Simulation summary

Calculations on a Ti atom (in I3Ti; bonded to 3 I, and to Cl of the surface) of reacted TiI4 (split into ClI3Ti (with Cl from the slab, with no bond to the surface) and I (on Si)) on (2×1)-reconstructed Si(100) surface with each dimer atom capped by one Cl (surface coverage 0.85 nm⁻²) with r2SCAN ΔSCF on r2SCAN+rVV10 geometries (remark: not checked against measurements; other products may be lower; less sure for a transition metal in a compound) yield an initial-state part of the Ti 2p3/2 shift (relative to Ti bonded to 4 I in gaseous titanium tetraiodide) of 0.29 eV.
Calculations on the band of the bend of CH bonded to two C and Ru (mixed with the C-C stretch of CH bonded to two C and Ru; the highest in wavenumber of 3 such; 2 modes per cell) at the reacting site before the step O-H* + O-Ru(EtCp)* → (O)2Ru* + EtCpH (earlier: Ru(EtCp)(dmpd) binds at O-H and loses dmpd as Hdmpd; dmpd = 2,4-dimethylpentadienyl) on amorphous SiO2 with 4.1 OH per nm² (1.5 nm² cell) with rev-vdW-DF2 (remark: not checked against measurements; one small patch, and a learned potential made the glass) yield an infrared intensity (per cell, field normal to the surface) of 0.7 km/mol.
With RPBE ΔSCF on r2SCAN+rVV10 geometries, we obtain for a surface Pt atom (bonded to 9 Pt, and to Ge of the adsorbate; 0.1 Å above the adsorbate-free surface's top heavy atom) beside the adsorbed product of the step GeH4 → GeH3* + H* on bare Pt(111) (coverage 0.94 per nm²) (remark: its lab check passed, but had no case like this; the program warned about the relaxation's electronic state; the product may have lower forms) a core-level Pt 4f7/2 binding energy (from the Fermi level, calibrated to one measured line) of 71.33 eV and a core-level Pt 4f7/2 binding-energy shift (relative to the substrate's own line) of 0.27 eV.
With PBEsol on HSE06 geometries, we obtain for a Ni_Zr center in monoclinic zirconia (#14) (charge -2, spin 1, about C1 symmetry, nucleus: Ni with 5 O at 1.98 to 2.27 Å, part of the defect and with the most spin) (remark: not checked against measurements; the sign means little, as η is near 1) a quadrupole coupling eQVzz/h of ⁶¹Ni of 9.82 MHz.
Calculations on aqueous [Ce(C4H4O6)(OH)(H2O)5] (distorted pentagonal bipyramidal, doublet, ligand bound by 1 carboxyl O, protonated at alcohol O ×2; ligand, in any protonation state: L-tartrate) with ωB97M-V/SMD//B3LYP-D4 with no outer waters yield an intrinsic atomic orbital charge on Ce of 1.41 e, an intrinsic atomic orbital charge on the L-tartrate ligand of -1.48 e, an intrinsic atomic orbital charge on the hydroxide ligand of -0.47 e, a mean intrinsic atomic orbital charge per water ligand of 0.11 e, an intrinsic atomic orbital charge on the most positive H of 0.427 e and a spin population on Ce of 1.01.
Calculations on an ordered monolayer of the phosphonic acid C8H19O3P (R-PO(OH)2 → RPO3H* + ½ H2, R = octyl) on bare (111)-oriented palladium surface (1-molecule cell, 3.81 molecules/nm²) with r2SCAN+rVV10 on rev-vdW-DF2 geometries (remark: this kind of calculation missed its lab check; r2SCAN+rVV10's magnetism here may be an artefact; such changes were mostly too negative; without spin, though the layer may be magnetic) yield a change in work function on coating of -1.09 eV.
Calculations on bond scission in adsorbed CH3CH2CH2 yielding CH3CHCH2* + H* on the Si/Ti-terminated (131) plane of the C54 polymorph of TiSi2 (Miller indices for a < b < c) with r2SCAN+rVV10//rev-vdW-DF2 (remark: not checked against measurements) yield a reaction energy (each species adsorbed separately) of 0.25 eV.
Calculations on Ge migration by the interstitial mechanism in ZrSiO4 (I41/amd) (path: the lowest for long-range travel along one line, charge 0) with HSE06 (remark: a rival form or path lies close; not checked against measurements) yield a migration volume (positive if pressure raises the barrier) of 0.5 Å³, a slope of the migration barrier with tensile biaxial strain in the (001) plane of -50 meV/%, a slope of the migration barrier with tensile strain under uniaxial stress along [100] (minimum over orientations) of -30 meV/% and a slope of the migration barrier with tensile strain under uniaxial stress along [100] (maximum over orientations) of -18 meV/%.
Calculations on Ti on Hf's site near the interface of monoclinic HfO2(001) on amorphous SiO2 (0.8 Å into the monoclinic HfO2 from interface 2, at a site bonded to 7 O, Fermi level at the VBM of monoclinic HfO2, against hcp Ti and hcp Hf) with r2SCAN (remark: one site in one model; a lower electronic state wasn't relaxed; not checked against measurements) yield a formation energy (charge -2) of 10.94 eV.
Calculations on the reaction In-O + NH3 → In-NH2 + H-O of one molecule with one In-O bond in amorphous InGaZnO4 network (at one 2.27 Å bond picked for a low product, with the attacked In bonded to 5 O, and the leaving O to 1 Ga, 2 Zn and 1 In at angles of 90°, 95° and 118° to the bond) with PBE0-D3(BJ) on r2SCAN+rVV10 geometries (remark: barely checked against measurements; a learned potential made the glass; other bonds change too; probably about 0.2 eV too low, to judge by coupled cluster on molecules; the search is unsure in glasses with a metal; includes the molecule's move from another atom, where it may react more easily; the attacked bond doesn't fully break) yield an activation barrier (from the molecule's lowest state beside the bond) of 1.81 eV.
With r2SCAN, we obtain for Be on Al's site in OsAl (Pm-3m) a Bader charge of Be of 1.59 e, a magnetic moment of Be of 0 μB, a relaxation volume of -4.6 Å³, a shortest Be-Os distance of 2.52 Å and a shortest Be-Al distance of 3.01 Å.
With one-shot HSE06 on r2SCAN+rVV10 orbitals and geometries, we obtain for an unsupported 6-cation-layer slab model of the rutile (P42/mnm) TiO2 (110) surface ((2×1) slab cell, clean, 1 Al-for-Ti and 1 F-for-O substitutions per 38 Å² surface unit cell, dopants in the surface cation plane) (remark: not checked against measurements) a solution energy (taking up corundum and HF and giving off rutile TiO2 and H2O) of -0.392 eV per Al.
Calculations on the reaction of adsorbed Ir(CH2CHCH2)3 with adsorbed O to give adsorbed Ir(CH2CHCH2)2(CH2CHCH) and adsorbed OH on Ir(111) pre-covered with 5.0 O atoms per nm² (cell cross-section 1.61 nm^2) with rev-vdW-DF2 (remark: this method missed its lab check on clean surfaces' barriers; the barrier may be too high, as the path starts above the reactants' lowest state; the clean surface's cell may differ in width; it binds differently on the clean surface) yield an energy of the transition state less that on the clean surface, both relative to the gas of 0.63 eV.
Calculations on vanadium (V, which isn't a vacancy) on Si's site next to a vacancy of C in 4H-SiC (P63mc) (on the hexagonal site of C and the hexagonal site of Si, net spin 2 μB at charge +1 and 1 μB at charge 0) with r2SCAN (remark: the spin is unsure; this method missed its lab check) yield a transition level above valence band (+1/0) of 1.06 eV and a transition level below conduction band (+1/0) of 1.55 eV.
With rev-vdW-DF2, we obtain for a single Fe adatom on 1L-WS2 (without surface reaction) (remark: the same calculation in r2SCAN+rVV10 missed its lab check) a binding energy against the free atom (positive if bound) of 1.95 eV.
Calculations on the gas-phase protolysis Nb((CH3)3CN)(N(CH3)2)3 + (CH3)3CNH2 → Nb((CH3)3CNH)((CH3)3CN)(N(CH3)2)2 + HN(CH3)2 with r2SCAN-D4//ωB97X-D3(BJ) (remark: the same calculation in ωB97M-V missed its lab check on transition metals' reaction enthalpies) yield a reaction enthalpy at 298 K of 1.5 kJ/mol.
Calculations on a surface Rh atom (bonded to 9 Rh, and to 2 C of the adsorbate; 0.2 Å above the adsorbate-free surface's top heavy atom) beside the adsorbed product of the step Et* → CH2=CH2* + H* (earlier: Et is adsorbed alone) on bare Rh(111) (coverage 1.01 per nm²) with RPBE ΔSCF on r2SCAN+rVV10 geometries (remark: the product may have lower forms) yield a core-level Rh 3d5/2 binding energy (from the Fermi level, calibrated to one measured line) of 307.21 eV and a core-level Rh 3d5/2 binding-energy shift (relative to the substrate's own line) of -0.01 eV.
With r2SCAN, we obtain for (V_O + N) near the interface of β-Ga2O3(-201) with overlying amorphous Al2O3 (a-Al2O3 side of interface 1, d = 1.1 Å) (remark: one site in one model; not checked against measurements) a binding energy (positive if bound) relative to a free N atom (charge +1 before and after) of 5.00 eV, a binding energy (positive if bound) relative to a free N atom (charge 0 before and after) of 6.78 eV and a binding energy (positive if bound) relative to a free N atom (Fermi level at the CBM of β-Ga2O3) of 7.54 eV.
With RPBE on r2SCAN geometries, we obtain for a Rh_C center in titanium silicon carbide (Ti3SiC2) (#194) (remark: not checked against measurements) a solution energy (against bulk Rh and diamond) of 4.55 eV.
Calculations on a regular Sn-Al bond with added 2 F near the interface of amorphous Al2O3 on SnO(001) (at a depth of 0.7 Å in the SnO from interface 1) with HSE06+D3(BJ) (remark: one site in one model; one charge is only metastable; this method missed its lab check) yield a transition level above valence band of SnO (0/-2) of 0.33 eV.
With r2SCAN-D4/SMD//B3LYP-D4, we obtain for the aqueous reaction CH3COOH + Si(OH)2(CH3)(OSiH3) → Si(OH)2(CH3)(OC(O)(CH3)) + SiH3(OH) (undissociated molecules at 1 mol/L in pure water, no explicit solvent) (remark: checked against only a few measurements) a Gibbs energy of reaction at 25 °C of 23.2 kJ/mol.
Calculations on an In atom (bonded to 6 O at 2.07 to 2.39 Å) in amorphous multicomponent oxide with In, Ga and Zn cations in a mole ratio of 1:1:2 (melt-quench model no. 7, without defects) with r2SCAN (remark: such values missed their lab check, which had only other elements; a learned potential made the glass) yield a quadrupole coupling C_Q of ¹¹⁵In of -279 MHz and a field-gradient asymmetry η of 0.82.
Calculations on a bilayer of SnSSe (Se-Sn-S from the bottom) on SnSe2 in AbC AcB stacking (stacking written from the bottom layer up, anion sites capitalized, lattice mismatch fully accommodated by strain) with r2SCAN+rVV10 (remark: not checked against measurements) yield a valence band maximum relative to the vacuum above (at 0.24 of the way from Γ to M) of -6.514 eV, a share of the valence band maximum on layer 1 from the bottom of 96 %, a share of the valence band maximum on layer 2 from the bottom of 4 %, a conduction band minimum relative to the vacuum above (at M) of -5.507 eV, a share of the conduction band minimum on layer 1 from the bottom of 47 % and a share of the conduction band minimum on layer 2 from the bottom of 53 %.
Calculations on the prereaction complex for gas-phase formation of Nb(OH)3F2 and HF from Nb(OH)2F3 and H2O by protonolysis (spin-zero state) with ωB97X-D3(BJ) yield a Nb-F distance (bond that the reaction breaks) of 1.89 Å, a Nb-F Mayer bond order (bond that the reaction breaks) of 0.87, a H-O distance (bond that the reaction breaks) of 0.97 Å, a H-O Mayer bond order (bond that the reaction breaks) of 0.95, a Nb-O distance (bond that the reaction forms) of 2.35 Å and a Nb-O Mayer bond order (bond that the reaction forms) of 0.33.